Simulation summary

Calculations on Si substituting for Hf near the a-HfO2/a-InGaZn4O7 interface (2.5 Å into the amorphous HfO2 from interface 1, at a site bonded to 7 O) with HISS (remark: one site in one model; a metastable level in HSE06; includes a wider rearrangement of the stack; involves a charge at which the stack's own anions bond to each other; not converged with the cell's size; the same calculation in HSE06 missed its lab check) yield a transition level above valence band of amorphous InGaZn4O7 (+2/+1) of 2.39 eV.
With HISS, we obtain for an O vacancy with added N near the interface of amorphous Al2O3 on amorphous InGaZn4O7 (0.2 Å into the amorphous Al2O3 from interface 1) (remark: one site in one model; a metastable level in HSE06; includes a wider rearrangement of the stack; the same calculation in HSE06 missed its lab check) a transition level above valence band of amorphous InGaZn4O7 (+3/+2) of 1.15 eV.